Computed values

When AgBiPCl (space group Pmn2$_{1}$) (uniaxially strained by +1.5% along [100]) is calculated with PBE+D3(BJ), the volume is 23.3 Å3/atom.